Computed values

compound  space group  theory  V/N [Å3/atom]
hexagonal AuLi2P  P63/mmc  PBEsol  15